[r2SCAN meta-GGA] SiGeO₄ (space group No. 9), +1.6% biaxial strain in the (001) plane: mean atomic volume = 16.0 Å³/atom
[r2SCAN meta-GGA] CsRbH₂Te₂ (space group No. 6), on the lattice of CsRbH2Se2: nearest-neighbor distance averaged over all atoms = 2.167 angstrom, average distance from the Te site to its first coordination shell = 1.667 angstrom
[DFT (PBEsol)] Mg2Sn2SSe3 (space group Pmm2): mh* (harmonic average over directions) = 0.233 m_e
[DFT (PBEsol)] Li2AgAuTiS4 (space group I222): calculated minimum direct band gap = 1.517 eV
[HSE06 hybrid DFT] LaIrPoO6 (space group P312): crystal density = 8.092 g/cm3, nearest-neighbor distance averaged over all atoms = 2.063 angstrom, lattice constant a = 5.426 angstrom, length of lattice vector c = 5.120 angstrom, average Ir-site bond length (6 nearest neighbors) = 2.002 angstrom
[HISS] AgYZn₄ (space group No. 191): calculated band gap = 0.00 eV
[r2SCAN+D3(BJ)] Cs2Sr2PBi (space group P4mm): average high-frequency dielectric constant = 5.739, static refractive index n(0) averaged over directions = 2.396
[DFT-LDA] Sn₃GeTe₄ (space group No. 156): N(E) within ~0.4 eV of EF = 0.148 states/eV per atom
[MACE-MPA-0 (machine-learned potential)] Ba₂Sr₂AsSbCl₂ (space group No. 10): incompressibility = 23 GPa
[r2SCAN meta-GGA] SrBi₂S₄ (space group No. 63): electron effective mass = 0.25 m_e
[r2SCAN meta-GGA] YAlV₂O₈ (space group No. 82): lowest zone-center optical phonon frequency (negative if imaginary) = -177.8 1/cm, average high-frequency dielectric constant = 5.062, static refractive index n(0) averaged over directions = 2.250, birefringence (ne − no) = -0.146
[DFT (PBEsol)] InAl₂P₃ (space group No. 156), +0.5% biaxial strain in the (0001) plane: strain energy = 0.535 meV per atom, direction-averaged in-plane stress σip (positive for tension) = 0.826 GPa
[HSE06 hybrid DFT] Co3NiFe4 (space group Im-3m): N(E) within ~0.2 eV of EF = 0.260 states/eV per atom, near-EF spin polarization = -31.02 %, largest atomic spin magnetic moment = 3.484 Bohr magnetons
[DFT (PBEsol)] Rb₂ZnCl₄ (rubidium tetrachlorozincate) (space group No. 139): lowest zone-center optical phonon frequency (negative if imaginary) = 54.62 1/cm, average high-frequency dielectric constant = 2.992, static refractive index n(0) averaged over directions = 1.730, birefringence (ne − no) = -0.052
[HSE06 hybrid DFT] SnSb2Te4 (space group R-3m), +2.4% biaxial strain in the (0001) plane: calculated band gap = 0.42 eV
[HLE17] CoB (space group Pnma), +0.8% biaxial strain in the (001) plane: N(E) within ~0.2 eV of EF = 0.218 states/eV per atom
[HSE06 hybrid DFT] Zr6Zn4InSn (space group I4/mmm): E_form = -0.31 eV/atom
[DFT (PBEsol)] Ba₃ZrSnPbO₉ (space group No. 156): E_form = -2.50 eV/atom
[HSE06+D3] BSeF (space group Amm2), on the lattice of BSF: nearest-neighbor distance averaged over all atoms = 1.511 angstrom, average Se-site bond length (2 nearest neighbors) = 1.901 angstrom
[r2SCAN meta-GGA] BaZrO₃ (barium zirconate) (space group No. 194): calculated band gap = 3.67 eV; vs measured: BaZrO3 (cubic perovskite, Pm-3m): band gap = 5.3 eV
[r2SCAN meta-GGA] K₂ScH₅ (space group No. 123) (remark: doubtful): electron effective mass = 1.12 m_e
[r2SCAN meta-GGA] Hf₂Ge (space group No. 140): N(E) within ~0.4 eV of EF = 0.376 states/eV per atom
[HSE06 hybrid DFT] Cs₂NaAsCl₆ (space group No. 225): mean atomic volume = 29.9 Å³/atom
[r2SCAN+SOC] MgPd₅ (space group No. 65): E_form = -0.34 eV/atom